DFT results

crystal & space group & system & theory & enthalpy of formation [eV atom⁻¹] \\
\hline
ordered Cd$_{0.125}$Zn$_{0.875}$NiO$_{2}$ & R$\bar{3}$m & - & r²SCAN+U & -1.37 \\
KMoN$_{2}$ & I$\bar{4}$2d & - & DFT-r2SCAN & -0.53 \\
Y$_{2}$Rh$_{3}$Al$_{9}$ & Cmcm & - & DFT-r2SCAN & -0.89 \\
Pt$_{4}$Ge & Cmmm & - & DFT-r2SCAN & -0.24 \\
CoIn$_{8}$Ga$_{7}$Sb$_{16}$ & I$\bar{4}$2m & - & r²SCAN+rVV10 & -0.14 \\
BaSr2MgSi2O8 & P-3m1 & - & DFT-HSE06 & -3.09 \\
In$_{3}$S$_{4}$ & I$\bar{4}$3m & - & DFT-r2SCAN & -0.67 \\
Mg12Zn11SiSe24 & Pm & - & HSEsol & -1.06 \\
ordered Ga$_{0.875}$Al$_{0.125}$Sb & F$\bar{4}$3m & - & r²SCAN+rVV10 & -0.21 \\
orthorhombic FeGaO$_{3}$ & - & - & DFT-HSE06 & -1.85 \\
Cu$_{2}$MgTe$_{2}$ & R$\bar{3}$m & non-spin-polarized & r²SCAN+rVV10 & -0.39 \\
NpNiGa$_{5}$ & P4/mmm & - & DFT-r2SCAN & -0.44 \\